First-principles data

compound & case & theory & remark & bond angle As-H-Ga [degrees] \\
\hline
cubic GaAs & H_i–B_Ga center, charge +1, Cs symmetry, atom: the defect's H, with 1 As and 1 Ga as neighbours & r²SCAN & the structure may be metastable in r2SCAN & 164 \\